First-principles data

Formula  Space group  Case  Theory  Result
TiN3  P4/nmm  -  r2SCAN  volume 12 Å³/atom
Rb<sub>21</sub>Ge<sub>5</sub>O<sub>4</sub>  I-4  -  PBEsol  energy of formation -0.5 eV/atom
SrIn<sub>2</sub>As<sub>2</sub>  P6<sub>3</sub>/mmc  -  HSE06 with spin-orbit coupling  band gap by HSE06 with spin-orbit coupling 0.45 eV; inversion energy by HSE06 (negative if inverted) 0.45 eV
LiNiGa<sub>2</sub>  Fm-3m  -  r2SCAN  net moment 0.0 μB/atom
Cu9Al3Ge  P-42m  -  r2SCAN  ratio of the second-greatest to the greatest of the three principal plasma energies 1; share of sunlight that a flat surface absorbs 32 %; transmittance of daylight through a film 10 nm thick 19 %; plasmonic quality −ε1/ε2 at 633 nm 0.44; reflectance at 633 nm 66 %; contrast of the reflectance between polarisations at 633 nm 1 points
CaGa<sub>2</sub>N<sub>2</sub>  Pnnm  (210) slab  r2SCAN  surface energy 1.3 J/m2
SiC<sub>3</sub>  P6<sub>3</sub>mc  -  r2SCAN  largest coupling of a longitudinal thickness vibration 0.0 %; largest longitudinal piezoelectric strain coefficient 1.3 pC/N; largest longitudinal piezoelectric stress coefficient 0.12 C/m²; largest transverse coefficient e31,f of a clamped film 0.20 C/m²; largest longitudinal piezoelectric voltage coefficient 18.4 mV m/N; largest harvesting figure e31,f²/ε 0.6 GPa
LiSiBS<sub>4</sub>  I-4  -  r2SCAN  shear modulus 31 GPa; Young's modulus 76 GPa